Computed values

* a-WO3 (4.1 OH/nm², model of W native oxide) vs. a-SiO2 (4.1 OH/nm²), initial uptake of tricarbonyl(trimethylenemethane)ruthenium after the inhibitor trimethoxy(propyl)silane (100 Pa; a full layer wherever it stays), precursor at 10 Pa: transition-state theory on optB88-vdW//r2SCAN+rVV10 (no better than guessing on published processes) (remark: r2SCAN+rVV10 missed its lab check on sticking probabilities; first steps on ideal surfaces, not a film's selectivity; one patch of a glass that a learned potential made; the reference surface relaxed to a lower form; the slab has a lower form; this approach missed its lab check on selectivity; uptake on oxidised W is rough) decimal log of the ratio of uptake rates on oxidized W and on SiO2 at 150 °C -10.0, decimal log of the ratio of uptake rates on oxidized W and on SiO2 at 250 °C 3.4, decimal log of the ratio of uptake rates on oxidized W and on SiO2 at 350 °C 3.0